{"compound": "monoclinic Cd₂MnUO₆", "space_group": "C2/c, monoclinic", "method": "r2SCAN+U", "remark": "the magnetic order is undecided", "largest atomic magnetic moment [μB]": 4.19, "J_s [T]": 0.41, "lowest energy among non-FM spin configurations, referenced to FM [meV per magnetic atom]": 0.0}
{"compound": "β-Ti₃Au", "method": "r2SCAN", "B_0 [GPa]": 149}